Computed values

Within r2SCAN meta-GGA, zirconium diboride (Cmmm) is found to have a crystallographic density Dx of 6.08 g/cm^3, an E_hull (compound itself excluded from the hull) of 33 meV atom⁻¹, an E_coh of 7.05 eV per atom and a total DOS at the Fermi energy of 0.08 per eV per atom. When ZrB2 (P6/mmm) is measured, the density is 6.1 g/cm³ (pore-free) and the cohesive energy is 484.15 kcal/mol (derived from the formation enthalpy).